| Formula | Symmetry | System | Functional | Remark | Result |
|---|---|---|---|---|---|
| monoclinic HfO2 | - | carbon replacing oxygen neighboring tungsten replacing hafnium | HSE06 hybrid DFT | C_O–W_Hf can rearrange into a lower defect | binding energy (positive if they attract) (C_O(+1) + W_Hf(+1) → C_O–W_Hf(+2)) 1.76 eV; binding energy (positive if they attract) (C_O(-1) + W_Hf(+1) → C_O–W_Hf(0)) 3.24 eV; binding energy (positive if they attract) (C_O(-2) + W_Hf(+1) → C_O–W_Hf(-1)) 2.00 eV; binding energy (positive if they attract) (C_O(-2) + W_Hf(0) → C_O–W_Hf(-2)) 0.47 eV; binding energy (positive if they attract) (C_O(-2) + W_Hf(-1) → C_O–W_Hf(-3)) -0.18 eV |
| alpha-Al2O3 | R-3c | titanium replacing aluminum neighboring an interstitial hydrogen atom | HSE06 hybrid DFT | - | binding energy (positive if they attract) (Ti_Al(+1) + H_i(+1) → Ti_Al–H_i(+2)) -0.40 eV; binding energy (positive if they attract) (Ti_Al(0) + H_i(+1) → Ti_Al–H_i(+1)) 0.12 eV; binding energy (positive if they attract) (Ti_Al(0) + H_i(0) → Ti_Al–H_i(0)) 2.01 eV; binding energy (positive if they attract) (Ti_Al(0) + H_i(-1) → Ti_Al–H_i(-1)) 1.35 eV; binding energy (positive if they attract) (Ti_Al(-1) + H_i(-1) → Ti_Al–H_i(-2)) 0.45 eV |
| diamond (C) | - | germanium substitutional neighboring a sulfur substitutional | r2SCAN meta-GGA | - | binding energy (positive if they attract) (Ge_C(0) + S_C(+2) → Ge_C–S_C(+2)) -0.77 eV; binding energy (positive if they attract) (Ge_C(0) + S_C(+1) → Ge_C–S_C(+1)) -0.63 eV; binding energy (positive if they attract) (Ge_C(0) + S_C(0) → Ge_C–S_C(0)) -0.26 eV; binding energy (positive if they attract) (Ge_C(0) + S_C(-1) → Ge_C–S_C(-1)) -0.14 eV |
| HfZrO4 | Pc | F on O's site next to Ti on Hf's site, an ordered alloy | PBE0 | - | binding energy (positive if they attract) (F_O(+1) + Ti_Hf(+1) → F_O–Ti_Hf(+2)) 0.17 eV; binding energy (positive if they attract) (F_O(+1) + Ti_Hf(0) → F_O–Ti_Hf(+1)) 0.17 eV; binding energy (positive if they attract) (F_O(+1) + Ti_Hf(-1) → F_O–Ti_Hf(0)) 0.50 eV; binding energy (positive if they attract) (F_O(+1) + Ti_Hf(-2) → F_O–Ti_Hf(-1)) 0.78 eV |
| alpha-quartz SiO2 | - | aluminum replacing silicon neighboring nitrogen replacing oxygen | r2SCAN meta-GGA | the host may rearrange around Al_Si–N_O(+2) | binding energy (positive if they attract) (Al_Si(+1) + N_O(+1) → Al_Si–N_O(+2)) 1.03 eV |
| monoclinic ZrO2 | P21/c | scandium replacing zirconium neighboring silicon replacing zirconium | PBE0 | some electrons of Sc_Zr–Si_Zr(-3) may be the host's own; some electrons of Si_Zr(-2) may be the host's own | binding energy (positive if they attract) (Sc_Zr(-1) + Si_Zr(-2) → Sc_Zr–Si_Zr(-3)) -0.13 eV |
| zinc-blende ZnSe | F-43m | chlorine replacing selenium neighboring an interstitial hydrogen atom | HSE06 hybrid DFT | Cl_Se–H_i(+2) is lower with its parts further apart | binding energy (positive if they attract) (Cl_Se(+1) + H_i(+1) → Cl_Se–H_i(+2)) -0.45 eV |
| beta-SiC | - | silicon vacancy defect neighboring an interstitial hydrogen atom | r2SCAN meta-GGA | v_Si–H_i can rearrange into a lower defect; v_Si can rearrange into a lower defect | binding energy (positive if they attract) (v_Si(-1) + H_i(+1) → v_Si–H_i(0)) 3.90 eV; binding energy (positive if they attract) (v_Si(0) + H_i(-1) → v_Si–H_i(-1)) 4.38 eV |
| bixbyite In2O3 | - | silicon replacing indium neighboring titanium replacing indium | HSE06 hybrid DFT | - | binding energy (positive if they attract) (Fermi level at the host's own trapped hole's level) 0.26 eV; binding energy (positive if they attract) (Fermi level at mid-gap) 0.14 eV; binding energy (positive if they attract) (Fermi level at the conduction band's bottom) 0.14 eV; binding energy (positive if they attract) (between neutral defects) 0.14 eV |
| rutile SnO2 | P42/mnm | gallium replacing tin neighboring nitrogen replacing oxygen | HSE06 hybrid DFT | Ga_Sn–N_O(+4) may not be converged; N_O(+5) can rearrange into a lower defect; N_O(+5) may not be converged; the host may rearrange around N_O(+5) | binding energy (positive if they attract) (Fermi level at the valence band's top) 3.81 eV |
| wurtzite AlN | - | germanium replacing aluminum neighboring a nitrogen vacancy defect | r2SCAN meta-GGA | a lower state of Ge_Al–v_N(-3) may be missing | binding energy (positive if they attract) (Ge_Al(-1) + v_N(-2) → Ge_Al–v_N(-3)) 3.32 eV |
| β-Si3N4 | P63/m | C on Si's site next to a vacancy of N | r2SCAN meta-GGA | C_Si–v_N can rearrange into a lower defect | binding energy (positive if they attract) (C_Si(0) + v_N(+3) → C_Si–v_N(+3)) 3.23 eV; binding energy (positive if they attract) (C_Si(0) + v_N(+1) → C_Si–v_N(+1)) 2.72 eV; binding energy (positive if they attract) (C_Si(0) + v_N(0) → C_Si–v_N(0)) 2.49 eV; binding energy (positive if they attract) (C_Si(0) + v_N(-1) → C_Si–v_N(-1)) 1.93 eV; binding energy (positive if they attract) (C_Si(-1) + v_N(-1) → C_Si–v_N(-2)) 2.31 eV |
| monoclinic Ga2O3 | - | oxygen self-interstitial neighboring the oxygen self-interstitial | PBE0 | O_i–O_i(-4) may not be converged | binding energy (positive if they attract) (O_i(-2) + O_i(-2) → O_i–O_i(-4)) -0.10 eV |
| B4 ZnO | - | copper replacing zinc neighboring sodium replacing zinc | r2SCAN meta-GGA | a level of Na_Zn may be missing | binding energy (positive if they attract) (Cu_Zn(+1) + Na_Zn(-1) → Cu_Zn–Na_Zn(0)) 0.53 eV; binding energy (positive if they attract) (Cu_Zn(0) + Na_Zn(-1) → Cu_Zn–Na_Zn(-1)) 0.16 eV |
| diamond cubic Si | Fd-3m | carbon substitutional neighboring an interstitial sodium atom | r2SCAN meta-GGA | - | binding energy (positive if they attract) (C_Si(0) + Na_i(+1) → C_Si–Na_i(+1)) -0.40 eV |
| α-quartz GeO2 | P3121 | Hf on Ge's site next to Hf on Ge's site | PBE0 | - | binding energy (positive if they attract) (Hf_Ge(0) + Hf_Ge(+1) → Hf_Ge–Hf_Ge(+1)) 0.50 eV; binding energy (positive if they attract) (Hf_Ge(0) + Hf_Ge(0) → Hf_Ge–Hf_Ge(0)) -0.15 eV |